adsorbate-free anatase TiO2(101), ordered monolayer of the thiol C2H6S (R-SH → RS* + H*, R = ethyl, H* on a surface anion), packing density 5.17 molecules/nm², 2 per supercell by optB88-vdW on rev-vdW-DF2 geometries (remark: not checked against measurements; protons moved, so the layer isn't quite the equation's product) => grafting energy per molecule from the vapour onto the ungrafted surface (favourable when negative) -0.99 eV
Zn(N(CH3)2)(C2H5) adsorbed on W(110) by r2SCAN+rVV10//rev-vdW-DF2 (remark: the same calculation in rev-vdW-DF2 missed its lab check on binding energies; some starts fell apart, so it may be short-lived) => ΔG_ads (harmonic approximation, 200 °C, 10 Pa) -1.80 eV, ΔG_ads (harmonic approximation, 300 °C, 10 Pa) -1.52 eV, ΔG_ads (harmonic approximation, 400 °C, 10 Pa) -1.24 eV
bare Pnma-NiSi(010) (shortest cell edge along b), surface Si atom (bonded to 4 Ni and Si, and to O of the adsorbate; 0.1 Å above the adsorbate-free surface's top heavy atom) beside intact adsorbed SiMe3(OMe), at a coverage of 0.89/nm² by r2SCAN on r2SCAN+rVV10 geometries (remark: the thin slab distorts; the surface is metastable, as it has a lower form) => Bader charge on Si in the ground state 0.73 e, atoms-in-molecules (AIM) charge on Si with the core vacancy present and its charge counted 0.04 e
a Ga vacancy with added 3 H near the interface of amorphous SiO2 on amorphous InGaZnO4 (model 2), 2.4 Å into the amorphous InGaZnO4 from interface 1 by HSE06 (remark: one site in one model; includes a wider rearrangement of the stack; not checked against measurements) => dissociation energy into 3 separate interstitial H atoms 5.0 Å into amorphous InGaZnO4 (positive if bound), Fermi level at midgap in amorphous InGaZnO4 0.80 eV
w-Ga0.75Sc0.25N:B with B at 12.5% of cation sites, zero pressure, one Ga30Sc12B6N48 SQS by HSE06 (remark: not checked against measurements) => cell length a 3.238 Å, unit-cell parameter c 5.023 Å
gas-phase reaction Pb(NEt2)2 → Pb(NEt2) + NEt2 by ωB97M(2)//PBE0-D3(BJ) (remark: not checked against measurements) => bond dissociation enthalpy (BDE) at 298 K 190.8 kJ/mol
monoclinic hafnium(IV) oxide, Ti(Hf)–v(O), charge -1, spin 1/2, on the O site with 3 Hf at a mean 2.08 Å, about C1 symmetry, nucleus: O with 3 Hf at 2.10 to 2.18 Å and 1 Ti at 2.41 Å, 2.41 Å from the atom with the most spin by DD-PBE0 on HSE06 geometries => isotropic ¹⁷O hyperfine constant A_iso -5.37 MHz, ¹⁷O anisotropic hfi parameter (A∥ − a)/2 -0.68 MHz, nuclear quadrupole coupling constant of ¹⁷O -0.70 MHz, net spin within the atom's Voronoi cell 0.009 electrons
Cu (111), bare, reaction pyrrole → C4H4N* + H* (by C-H scission), supercell area of 0.88 nm² by r2SCAN+rVV10 (remark: not checked against measurements) => energy change from isolated reactants to adsorbed products, surface annealed -0.45 eV
polar Pca2₁ phase of HfO2 with 12.5 cat.% La and 12.5 cat.% Ta, σ = 0, Hf24La4Ta4O64 SQS (one configuration), monodomain, direction 1 = longest axis, direction 3 = +P defined from the fluorite structure by r2SCAN+rVV10 (remark: the polar phase is strongly distorted) => clamped-ion piezoelectric constant e33 0.45 C/m², internal-strain part of the piezoelectric stress constant e33 -3.16 C/m², frozen-ion elastic constant C33 440 GPa
gas-phase reaction TaF2(OH)3 → TaF(OH)3 + F by a collision-limit estimate on ωB97M(2)//PBE0-D3(BJ) (remark: not checked against measurements) => log10 of the upper limit to the high-pressure-limit rate constant (s⁻¹) at 200 °C -46.7, log10 of the upper limit to the high-pressure-limit rate constant (s⁻¹) at 300 °C -35.3, log10 of the upper limit to the high-pressure-limit rate constant (s⁻¹) at 400 °C -27.3
thermal ALD of Mo on Mo(110) from Mo(CH2CHCHCH2)3, then O2, then NH3, doses: 10 Pa for 2 s then 100 Pa for 10 s then 100 Pa for 10 s, with 5 s purges by a mean-field microkinetic model on RPBE//rev-vdW-DF2 (worse than guessing on published processes) (remark: this model missed its lab check; depends on steps whose barriers are unknown; the precursor already loosens a ligand as it lands; the model has no sink for the precursor's carbon, so any that stays limits growth; saturation is unsure, as dense layers rebuild the surface; self-limited growth, with solid Mo4O11 favoured) => net Mo deposition per ALD cycle at 300 °C 1.2 atoms/nm²
Al/Co-terminated CoAl(110) with one Co atom 2.1 Å below the surface replaced by Ga by BEEF-vdW on rescaled rev-vdW-DF2 geometries (remark: the same calculation in rev-vdW-DF2 missed its lab check on pure metals; run without spin, though it may be magnetic; metastable, as a structure with a displaced host atom lies lower) => substitution energy ΔE_sub (Ga source: GaH3 gas minus 3/2 H2, Co sink: bulk ferromagnetic Co) -0.04 eV, solute segregation energy (zero at the corresponding site 4.1 Å deep, negative where this site is more stable) -0.79 eV
gaseous SiCl(CH2CH3)(CH3)2 by ωB97X-D3(BJ) => electric dipole moment 2.28 D
HfCl4 on amorphous InGaZnO4 with 6.9 OH/nm², adsorbed as the whole molecule, 0.86 per square nanometre by HSE06-D3//r2SCAN+rVV10 (remark: not checked against measurements; one small patch, and a learned potential made the glass; the surface is metastable, as it has a lower form; a bond of the surface opens) => adsorption energy, defined as E(adsorbate/surface) − E(surface) − E(free adsorbate) -3.17 eV
P2 on the (111) surface of rhodium by r2SCAN+rVV10//rev-vdW-DF2 (remark: the same calculation in rev-vdW-DF2 missed its lab check; a pose with a barely broken bond is lower; some starts fell apart, so it may be short-lived; the slab's lower magnetic state isn't used) => ΔEf [PH3(g)/H2(g) reference] -3.81 eV
Al-doped antipolar orthorhombic Pbca HfO2 with 6.25% Al on the cation sites and 1.56% charge-compensating O vacancies on the O sites, epitaxially strained to the (001) plane of the polar phase at 0% biaxial strain, in its own lowest-energy orientation, single Hf30Al2O63 SQS by HSE06 on r2SCAN+rVV10 geometries (remark: not checked against measurements) => energy above the polar Pca2_1 film 9.8 meV per formula unit
CH3C(CH3)O(ads) on TiN(100) with N/Ti termination by detailed balance with unit sticking on optB88-vdW//rev-vdW-DF2 (remark: the same calculation in rev-vdW-DF2 missed its lab check on binding energies) => log10 of the rate constant for desorption in s⁻¹ at 200 °C 6.7, log10 of the rate constant for desorption in s⁻¹ at 300 °C 8.7, log10 of the rate constant for desorption in s⁻¹ at 400 °C 10.1
amorphous InZnO_x (In/Zn = 1/5), Zn atom (neighbours O at 1.94, 1.98, 2.05, 2.16 and 2.41 Å; nearest metal Zn at 2.81 Å), defect-free quenched configuration #2 by r2SCAN ΔSCF (remark: not checked against measurements; a learned potential made the glass) => Zn 2p chemical shift in binding energy, referenced to the average of all Zn sites in the defect-free film 0.15 eV
gaseous Si(SiH3)3, name: tris(silyl)silicon by ωB97X-D3(BJ) => Hirshfeld partial charge on the central silicon atom 0.00 e, Hirshfeld charge on each silyl ligand 0.00 e, Hirshfeld spin population on the central Si atom 0.70, Hirshfeld spin population on each silyl ligand 0.10
the gas-phase dissociation W(NtBu)2(NMe2)2 → W(NtBu)(NMe2)2 + NtBu by ωB97M-V//ωB97X-D3(BJ) (remark: not checked against measurements) => bond dissociation energy at 0 K 5.30 eV
Pb-doped polar orthorhombic HfO2 (Pca2₁) with Pb on 3.12% of cation sites and charge-compensating vacancies on 1.56% of O sites, zero stress, single Hf31PbO63 SQS cell, homogeneous polarization switching with polar and spacer layers interchanged by r²SCAN (remark: not checked against measurements; another path to the same state is lower) => polarization switching barrier 70.6 meV per formula unit
Si adatom on a C54 TiSi2(011) slab terminated by Si atoms, top atoms shifted to the lowest form found in the cut's own cell, with a the shortest axis and c the longest by RPBE + transition-state theory with r2SCAN vibrations (remark: the same calculation in r2SCAN missed its lab check on pure metals' adatoms; its lowest form is Si vacancy plus 2 × Si adatom; a lower path may exist; this form of the face wouldn't be stable in equilibrium) => log₁₀(D∥ / cm² s⁻¹) of the defect at 300 °C, parallel to [-100] -8.5
amorphous InGaO_x (In/Ga = 1/5), random atom, no defects by LAK ΔSCF on r2SCAN geometries (remark: not checked against measurements; a learned potential made the glass) => ΔEB(Ga 2p) relative to the Ga average in the defect-free film (mean of 4 sites) -0.03 eV, Ga 2p chemical shift with respect to the average Ga 2p binding energy in the defect-free film, lowest of 4 sites -0.52 eV, highest Ga 2p core-level shift among 4 sites, relative to the mean Ga 2p binding energy of the defect-free film 0.33 eV, Ga 2p ΔBE spread (1σ over 4 sites) 0.36 eV, ΔEB(In 3d) relative to the In average in the defect-free film (mean of 4 sites) 0.09 eV, In 3d chemical shift with respect to the average In 3d binding energy in the defect-free film, lowest of 4 sites -0.40 eV
Ruddlesden-Popper Sr3Ti2O7 with 4 Ca for Sr in 2 formula units, lowest arrangement found, stress-free, space group Cmc21, the ideal Ruddlesden-Popper cell's axes a ≤ b by r2SCAN+rVV10 (remark: this method missed its lab check; the cell is polar, so this may be a frozen ferroelectric's response) => soft-mode frequency along the a axis 47 cm-1, soft-mode frequency along the b axis 47 cm-1, frequency of the soft mode polarized along c 205 cm-1, soft-mode fraction of the ionic dielectric constant along a 0.35, relative weight of the soft mode in the phonon part of the permittivity (E ∥ b) 0.35, soft-mode share of the c-axis lattice permittivity 0.27
the gas-phase dissociative ionization e⁻ + MoCl2(CO) → MoCl2⁺ + CO + 2 e⁻ by CCSD(T)//ωB97X-D3(BJ) (remark: not checked against measurements; a ground state's spin is unsure) => 0 K thermochemical limit for the reaction 9.59 eV
Ru (elemental ruthenium) (P63/mmc, hexagonal), migration of the carbon interstitial, slowest axis, ∥ (001) plane by PBEsol + harmonic transition-state theory on rescaled r2SCAN geometries and vibrations (remark: the same calculation in r2SCAN missed its lab check on diffusivities) => log10 diffusivity (m²/s, T = 100 °C) -29.1, log10 diffusivity (m²/s, T = 400 °C) -18.8, log10 diffusivity (m²/s, T = 800 °C) -14.1, effective activation energy of diffusivity, −kB d(ln D)/d(1/T), at 400 °C 1.70 eV, log10 of the diffusion pre-exponential factor D0 (m²/s) at 400 °C -6.1
NiAl (Pm-3m), free-standing 0.74 nm thick (111) film, 9 atomic layers, both faces Al-terminated, with 7.1 N atoms/nm² adsorbed in an ordered layer on the top face, 300 K, current along [1-21] by RPBE on rescaled r2SCAN geometries (remark: not checked against measurements) => ballistic conductance per unit width 6.62 G₀/nm, area-normalized ballistic conductance 0.677 ×10¹⁵ S/m², ratio of ballistic conductance per cross-sectional area to that of the bulk 0.667, relative conductivity σ/σ_bulk (constant-τ approximation, same τ for both) 0.400, G_bal/G_bal,clean along the same crystal direction 0.673
Cd-doped m-HfO2 (P21/c), 3.12 cat% Cd, with 1.56% compensating O vacancies, zero pressure, one Hf31CdO63 SQS by r²SCAN (remark: not checked against measurements) => theoretical energy band gap (counting any defect levels) 4.1 eV
nitrogen incorporated in place of oxygen in an amorphous oxide of In, Ga and Zn in the atomic ratio 3:1:1, where the host O had bonds of 2.07 Å to Zn and 2.12, 2.16 and 2.22 Å to In, Fermi level at the bottom of the conduction band, with respect to 1/2 N2 and 1/2 O2 by r²SCAN (remark: a learned potential made the glass; not checked against measurements, and a related check on crystals missed; one site in one model) => E^f (q = +1) 5.54 eV, E^f (q = -1) 4.25 eV
amorphous mixed oxide of indium, gallium and zinc in the atomic proportions 2:1:3, Zn atom (bonded to 5 O at 1.94 to 2.24 Å), defect-free quenched configuration #2 by LAK on r2SCAN geometries (remark: such values missed their lab check; a learned potential made the glass; the sign means little, as η is near 1) => ⁶⁷Zn quadrupolar coupling constant C_Q 15.0 MHz
the reaction cyclo[CH(SiI2)CHCHCHCH]* → cyclo[CH(SiI)CHCHCHCH]* + I* on Si-terminated hexagonal MoSi2(10-11) by rev-vdW-DF2 (remark: this method missed its lab check; the surface itself rearranges; no saddle, as the path falls straight to the products) => proposed-path barrier height above the adsorbed initial state 0.36 eV
gallium(III) antimonide-I, B(Sb) center by r2SCAN+rVV10 with HSE06 band edges (remark: a further charge may be stable) => most positive stable charge state 0.00 e, lower limit of the stable charge states -2 e